Computed values

trigonal BaLi2Te2 (P-3m1) by r2SCAN+rVV10 -> net magnetic moment 0.00 μB per atom
η-Ni2Nb3Si by DFT-r2SCAN -> net magnetic moment 0.00 μB per atom